Crystal  Symmetry  Functional  Density [g/cm³]  Energy above competing phases [meV/atom]
Ge2O6V  #15  r²SCAN+U  4.28  97